compound; theory; modulus of rigidity (G) [GPa]; modulus of elasticity [GPa]
Hf2AlN MAX phase; r2SCAN; 120; 290